DFT-r2SCAN run on amorphous InGaZnO4 (cooled at 3 K/ps), O atom (bonded to 4 In; to 4 In and 1 Zn without the defect; 2.56 Å from the defect) at an O vacancy holding two H (charge +2; as one H on metal and a hydroxyl; the missing O was bonded to 2 In and 1 Ga; nearest metals Ga at 1.9 Å, In at 2.0 Å, In at 2.3 Å, Ga at 3.3 Å and Zn at 3.6 Å) (remark: not checked against measurements; a learned potential made the glass; without the cell's charged background, about 0.2 eV higher per unit of positive charge; with the core hole its sign may differ) finished: initial-state contribution to the O 1s binding energy shift from the average over O atoms in the defect-free film = 0.19 eV, initial-state O 1s core-level binding energy shift relative to the same atom in the defect-free structure = 0.12 eV